| crystal | system | theory | remark | log10 of the uptake rate on TiN(100) over that on SiO2 (150 °C) | log10 of the uptake rate on TiN(100) over that on SiO2 (250 °C) |
|---|---|---|---|---|---|
| pristine TiN(100) against an amorphous SiO2 surface carrying 4.1 OH groups per nm² | initial uptake of bis(cyclopentadienyl)dihydridomolybdenum after the inhibitor (dimethylamino)trimethylsilane (100 Pa; a full layer wherever it stays), p_precursor = 10 Pa | transition-state theory on r2SCAN+rVV10 (no better than guessing on published processes) | this method missed its lab check on sticking probabilities; first steps on ideal surfaces, not a film's selectivity; one patch of a glass that a learned potential made; the slab has a lower form; this approach missed its lab check on selectivity; uptake on SiO2 is rough; uptake on TiN(100) may be too high | 41.0 | 34.0 |